Calculated properties

| compound | symmetry | system | theory | remark | result |
|---|---|---|---|---|---|
| hydroxylated m-ZrO2(-111) at a bridging OH coverage of 4.5 nm⁻² | - | C atom (in C6H16HfN2; bonded to 2 H, N and C; one of 2 alike) of the adsorbed product of the step O-H* + O-Hf(NEtMe)3* → (O)2Hf(NEtMe)2* + HNEtMe (earlier: Hf(NEtMe)4 binds at O-H and loses NEtMe as HNEtMe), coverage 0.75 per nm² | PBEsol ΔSCF on r2SCAN+rVV10 geometries | its lab check passed, but had no case like this; the product may have lower forms | C 1s core-level binding energy (CLBE, from the surface's pre-adsorption vacuum level, aligned to one measured peak) 290.07 eV |
| YAG (YAG) | - | N substitutional on O (N(O)), in the growth that favours it most, with chemical potentials relative to the elements of -1.03 eV for N and -4.18 eV for O | r2SCAN with HSE06 band edges | not checked against measurements | defect formation energy at the valence band maximum (q = +3) -2.07 eV |
| monoclinic hafnium oxide | - | Au substitutional on Hf (Au(Hf)), charge -3, Au relaxed off the site, like an interstitial beside a vacancy, no free-carrier scattering, 1e20 defects/cm³, axes a < b < c | HSE06 (partly with r2SCAN force constants) + T-matrix and Boltzmann transport | the same calculation in r2SCAN missed its lab check on dopants that give free carriers; the defect's scattering is probably a little low; the host's anharmonic force constants fit less well than usual | lattice contribution to the thermal conductivity parallel to a at 300 K 8.52 W/mK; κL along b at 300 K 8.85 W/mK; lattice thermal conductivity κL along c* at 300 K 7.36 W/mK |
| amorphous In-Ga oxide (In:Ga = 3:1) | - | O atom (neighbours Ga at 1.85 Å (which has 4 O), In at 2.14 Å (5 O), In at 2.18 Å (5 O); 2.61 Å from the defect) at an O vacancy (charge 0; the missing O was bonded to 3 In and 1 Ga; nearest metals In at 1.5 Å, In at 2.4 Å, Ga at 2.5 Å, In at 2.6 Å and In at 2.8 Å), 1 eV broadening, energy scale calibrated to ZnO's measured peak | r2SCAN with half a core hole | not checked against measurements; a learned potential made the glass; it may ionize in a larger cell; includes a lasting rearrangement of the glass | O K-edge XANES peak height (absolute cross section, peak 1 of 6) 1.01 Mb; oxygen K-edge photoabsorption cross section at peak 2 of 6 0.95 Mb; O K-edge XAS peak height (absolute cross section, 3rd of 6 peaks) 0.92 Mb; absolute height of the 4th of 6 oxygen K-edge XAS peaks 0.85 Mb; absolute height of the 5th of 6 oxygen K-edge XAS peaks 0.61 Mb; absolute height of the 6th of 6 oxygen K-edge XAS peaks 0.48 Mb |
| substitutional F on the O site in amorphous In-Zn-O (In:Zn = 2:1) | - | at an O site originally bonded to In at 2.07 Å, In at 2.15 Å, In at 2.23 Å, In at 2.52 Å | HSE06 | a learned potential made the glass; not checked against measurements; one site in one model | Fermi level, counted upwards from the conduction band minimum, at which the ion takes two electrons and parts into a neutral O vacancy and a distant ion (charge +1) 0.60 eV |
| [Co(C2H3O2)2(H2O)4]+ (solvent: water) | - | octahedral, singlet, ligand bound by 2 carboxyl O; ligand, in any protonation state: acetate | ωB97M-V/SMD//B3LYP-D4 with no outer waters | - | energy of the highest occupied molecular orbital -10.752 eV; LUMO level (possibly a diffuse orbital) -0.648 eV; continuum-model energy of solvation -316.0 kJ mol⁻¹; dipole moment μ about the centre of mass 5.50 D |
| α-cristobalite SiO2(101) with OSiMe3 and OH coverages of 2.4 and 2.4 nm⁻² | - | C atom (bonded to 3 H and Al) of intact adsorbed AlMeCl2, coverage 0.61 per nm² | PBEsol ΔSCF on r2SCAN+rVV10 geometries | not checked against measurements; one of several forms of this termination | core-level C 1s binding-energy shift (relative to C bonded to 3 H and Al in gaseous AlMeCl2) -2.08 eV |
| monoclinic gallium oxide | - | Nb substitutional on Ga (Nb(Ga)), charge +1, spin 1/2, on the Ga site with 6 O at a mean 2.00 Å, about Cs symmetry, nucleus: Nb with 6 O at 1.97 to 2.14 Å, part of the defect and with the most spin | DD-PBE0 on HSE06 geometries | transition-metal guests' couplings missed their lab check; the orbital term is left out, and may be large | axial part (A∥ − A_iso)/2 of the niobium-93 hyperfine tensor -106 MHz |
| amorphous 1:3:2 indium-gallium-zinc oxide | - | Zn atom (bonded to 4 O; 2.50 Å from the defect) at interstitial H (charge -1; as a hydroxyl; nearest metals Ga at 2.4 Å, Zn at 2.5 Å, In at 2.6 Å, Zn at 2.8 Å and Zn at 2.8 Å) | r2SCAN | such values missed their lab check; a learned potential made the glass; metals trap two of the electrons, and in HSE06 such forms are almost never as stable as charge +1 | C_Q (e²qQ/h) of ⁶⁷Zn -28.4 MHz; EFG asymmetry parameter η 0.36 |
| single Ti atom adsorbed on monolayer MoSe2 | - | - | rev-vdW-DF2 | the same calculation in r2SCAN+rVV10 missed its lab check on barriers; a closer site of lower spin may have been missed | adatom migration barrier for hopping in the most favourable direction 0.510 eV |
| gaseous nPrCOOH | - | name: butyric acid | binary-encounter-Bethe (BEB) theory on G0W0 levels//ωB97X-D3(BJ) | not checked against measurements | total electron-impact ionization cross section at 12 eV 0.0783 Å²; total electron-impact ionization cross section at 15 eV 1.06 Å²; total electron-impact ionization cross section at 20 eV 3.82 Å²; total electron-impact ionization cross section at 30 eV 8.31 Å²; total electron-impact ionization cross section at 50 eV 12.4 Å²; total electron-impact ionization cross section at 70 eV 13.5 Å² |
| amorphous SiO2 (OH/Si = 1/6, modeled as Si36O75H6) | - | reaction Si-O + HBr → Si-Br + H-O of one molecule with one Si-O bond, at one 1.61 Å bond picked as typical, with the attacked Si bonded to 4 O, and the leaving O to 2 Si at an angle of 170° to the bond | rev-vdW-DF2 on r2SCAN+rVV10 geometries | the same calculation in r2SCAN+rVV10 missed its lab check on reaction energies; the glass is a bond-switching model; the attacked bond doesn't fully break | energy of reaction from the separated gas molecule and glass, negative when energetically favored 1.19 eV |
| HfZrO4 (HZO) | Pc | defect pair of a La substitutional on Zr and a F substitutional on O (La(Zr)–F(O)), polar orthorhombic phase, Hf and Zr in alternate (001) planes, charge 0, on the O site with 2 Zr at 2.04 to 2.16 Å and 1 Hf at 2.13 Å, atom: F with 1 Hf at 2.11 Å, 1 Zr at 2.21 Å, 1 La at 2.27 Å and 4 O at 2.33 to 2.70 Å, part of the defect | PBEsol ΔSCF on r2SCAN geometries | such values missed their lab check, which had only other elements | F 1s binding energy minus that of fluorine substituting for oxygen in charge state +1 -0.02 eV |
| amorphous Si40O70 cell representing SiOₓ at x = 1.75 | - | reaction Si-Si + H2 → Si-H + H-Si of one molecule with one Si-Si bond, at one 2.37 Å bond picked for a low transition state and for a low product, with the attacked Si bonded to 3 O and 1 Si, and the leaving Si to 3 O and 1 Si at angles of 107°, 110° and 112° to the bond, in the product | r2SCAN+rVV10 | the glass is a bond-switching model | separation between the attacked Si and the departing Si 3.52 Å; r(Si_attacked–H_mol) for the molecule's attacking atom 1.46 Å; H(attacking)–H(transferred) distance 2.20 Å; internuclear distance r from the migrating H to the leaving-group Si 1.45 Å |
| TiSi(210) slab with one Sc atom substituted at the Ti site 5.1 Å below its Si/Ti-terminated surface | - | axes b < c < a | rev-vdW-DF2 | - | height of Sc relative to the top atomic plane of the clean surface -5.11 Å; Δr(Sc) relative to the lattice site 0.03 Å; shortest Sc–Si distance 2.60 Å; shortest Sc–Ti distance 3.20 Å; Bader charge on Sc 1.26 e; maximum host-atom displacement 0.09 Å |
| Mo (molybdenum) | Im-3m | interstitial H paired with Cl substituting for Mo, 108-site supercell | r2SCAN | not checked against measurements; only an order of magnitude, with no vibrational entropy | log10 of the equilibrium association constant K = [XY]/([X][Y]) in dilute solution at 100 °C (pair and free-solute concentrations per host atom) 8.8; log10 of the equilibrium association constant K = [XY]/([X][Y]) in dilute solution at 400 °C (pair and free-solute concentrations per host atom) 4.8 |
| wurtzite GaN | P63mc | As on N's site next to As on N's site, charge +1, spin 1/2, about Cs symmetry, nucleus: N with 4 Ga at 1.92 to 1.96 Å, 3.32 Å from the atom with the most spin, mean of 2 alike | HSE06 | - | isotropic ¹⁴N hfcc 10.5 MHz; nitrogen-14 anisotropic hyperfine parameter (A∥ − a)/2 2.95 MHz; ¹⁴N NQCC 0.34 MHz; EFG asymmetry parameter η 0.29; Voronoi spin population of the atom 0.058 electrons; PAW-sphere s spin population of the atom 0.004 electrons |
| dissociation of adsorbed CH3CH2CHC into adsorbed CH3CHCHC and H on the Co/Si-terminated CoSi2(110) surface | - | - | harmonic transition-state theory on RPBE//rev-vdW-DF2 | - | log10(k1/s⁻¹), forward step, T = 200 °C 0.1; log10(k1/s⁻¹), forward step, T = 300 °C 2.2; log10(k1/s⁻¹), forward step, T = 400 °C 3.6; log10 of the site-normalized backward rate constant in s⁻¹ at unit coverages, 300 °C 7.5 |
| zinc-blende gallium arsenide | F-43m | defect pair of a missing As atom and a Mg substitutional on Ga (V(As)–Mg(Ga)), charge +1, spin 1/2, about C3v symmetry | r2SCAN on HSE06 geometries | this charge is never the stable one; not fully relaxed | integrated spin density summed over all As sites 0.23 electrons; integrated spin density summed over all Ga sites 0.65 electrons; integrated spin density summed over all Mg sites 0.13 electrons |
| amorphous In-Ga-Zn oxide (In:Ga:Zn = 10:1:1) | - | In atom (bonded to 5 O; 3.87 Å from the defect) at interstitial H (charge -1; as H on metal; nearest metals Ga at 1.6 Å, In at 2.9 Å, In at 3.1 Å, Zn at 3.2 Å and In at 3.3 Å) | LAK on r2SCAN geometries | such values missed their lab check, which had only other elements; a learned potential made the glass; the structure isn't a minimum in HSE06; usually not the lowest form at this charge | indium-115 quadrupolar coupling C_Q 184 MHz |
| amorphous In-Ga oxide (In:Ga = 1:2) | - | O atom (bonded to 3 Ga; 2.96 Å from the defect) at an O vacancy (charge 0; the missing O was bonded to 1 In and 2 Ga; nearest metals Ga at 1.5 Å, In at 1.9 Å, Ga at 2.4 Å, In at 3.2 Å and Ga at 3.6 Å) | HSE06 on r2SCAN geometries | such values missed their lab check; a learned potential made the glass | NQCC C_Q for ¹⁷O 4.58 MHz |
| clean iridium (111) surface | - | ordered monolayer of the alkyne C6H10 (R-C≡CH → RCC* + ½ H2, R = butyl), 4.49 molecules per nm², 2 per cell | optB88-vdW on rev-vdW-DF2 geometries | not checked against measurements; noisy by about 0.05 eV | Φ_bare 5.77 eV |
| Ru(10-10) with 1.1 Cl/nm² on the terrace | - | etch step *RuOCl2 + *Cl → RuOCl3(g) (the Ru is an adatom, and takes Cl from the terrace), 0.92 nm² cell | rev-vdW-DF2//r2SCAN+rVV10 | not checked against measurements; its electronic state is in doubt; r2SCAN+rVV10's magnetism here may be an artefact; the open-shell product is less sure | ΔE_rxn including desorption of the products 7.85 eV; ΔE_des of the gaseous product 7.42 eV |
| (Mg, W) co-doped monoclinic ZrO2 (P21/c) with 3.12% Mg and 3.12% W on the cation sites | - | stress-free, one quasi-random Zr30MgWO64 cell | r2SCAN | not checked against measurements | relative energy with respect to the ferroelectric Pca2_1 phase -48.2 meV per formula unit |
| amorphous gallium-zinc oxide (1:2 Ga:Zn) | - | O atom (of a hydroxyl; neighbours Ga at 1.87 Å (which has 4 O), Zn at 2.08 Å (4 O), Zn at 2.20 Å (4 O); H at 0.974 Å; 0.97 Å from the defect) at interstitial H (charge +1; as a hydroxyl; nearest metals Zn at 2.5 Å, Ga at 2.5 Å, Zn at 2.6 Å, Zn at 2.9 Å and Zn at 3.1 Å), 1 eV broadening, energy scale calibrated to ZnO's measured peak | r2SCAN with a full core hole | such values missed their lab check; a learned potential made the glass | E_onset (O K-edge, σ = 0.25 Mb) 534.17 eV; centre of gravity of the oxygen K-edge X-ray absorption spectrum over 528–548 eV 539.39 eV; O K-edge XANES peak energy (peak 1 of 2) 536.8 eV; position of the 2nd of 2 oxygen K-edge absorption peaks 539.3 eV |
| theta-alumina | - | defect pair of a N substitutional on O and a Mg substitutional on Al (N(O)–Mg(Al)), in its lowest form at each charge | HSE06 | not checked against measurements | relaxation volume of the defect with charge 0 8.3 Å³; biaxial strain coefficient of the formation energy, (001) plane, tensile strain positive, charge state q = 0 -339 meV/%; strain derivative of the defect formation energy under uniaxial tension along [100], charge state 0 -157 meV/% |
| TiN(111), with a full layer of NH in the places of the next N | - | surface N atom (bonded to H and 3 Ti, and to Zr of the adsorbate; donating an H bond to Cl; 0.1 Å above the adsorbate-free surface's top heavy atom; one of 3 alike) beside intact adsorbed ZrCl4, coverage 1.08 per nm² | r2SCAN ΔSCF on r2SCAN+rVV10 geometries | its lab check passed, but had no case like this; an idealized termination | N 1s BE (vs. EF, one-point calibration to experiment) 396.85 eV; N 1s CLS relative to the substrate component -0.37 eV; initial-state N 1s chemical shift referenced to the substrate signal -0.85 eV; relaxation contribution to the N 1s chemical shift with respect to the substrate peak 0.48 eV |
| Si(110) covered with hydrogen except at the reacting site | - | band of the rock of GeH3 bonded to Ge (2 modes per cell) at the reacting site after the step GeH4(g) → GeH3* + H* (at two bonded surface atoms (bare Ge and bare Ge)), 1.3 nm² cell | rev-vdW-DF2 | not checked against measurements; the product may have lower forms | integrated IR absorption intensity per cell, polarised along the surface normal 1.3 km/mol |
| bare Ta(110) surface | - | B atom (in B2H4; bonded to 2 H and B, and to 3 Ta of the surface; one of 2 alike) of reacted B2H6 (split into 2 × BH2 (on Ta) and 2 × H (on Ta)), coverage 0.81 per nm² | RPBE ΔSCF on r2SCAN+rVV10 geometries | its lab check passed, but had no case like this; other products may be lower | B 1s BE (vs. EF, one-point calibration to experiment) 188.15 eV |
| S in place of one N atom in the top plane of the N-terminated ε-TaN(10-11) surface | - | - | r2SCAN+rVV10 on rescaled rev-vdW-DF2 geometries | the same calculation in rev-vdW-DF2 missed its lab check on pure metals | substitution energy (S taken from gaseous H2S minus H2, N returned to gaseous NH3 minus 3/2 H2) -1.10 eV; E_seg (vs. equivalent site 4.8 Å deep, negative when this site is preferred) -4.00 eV |
| O-vacancy defect close to the Al2O3-on-GaAs(001) interface (GaAs termination: As) | - | 4.0 Å into the amorphous Al2O3 from interface 1, the upper As-terminated (001) face of GaAs against Al2O3, at a site bonded to 3 Al | HSE06 | one site in one model; not converged with the cell's size; a lower structure may be missing; this method missed its lab check; includes rebonding | ΔQ (+2/0) 10.9 amu^½ Å |
| Sn-substituted rutile GeO2 (P42/mnm) ([Sn] = 1.5×10²¹ cm⁻³, 4.17% of Ge sites) | - | periodic array of neutral dopants, at the undoped r2SCAN lattice | r2SCAN | not checked against measurements | ⟨Δa/a⟩ expected on full cell relaxation 0.416 %; strain along the c axis if the cell were allowed to relax 0.505 %; basal-plane strain upon cell relaxation 0.371 %; (Δa/a)/N_dopant 2.79 Å³; calculated shift in band-gap energy when only the dopants' lattice strain is included -0.177 eV |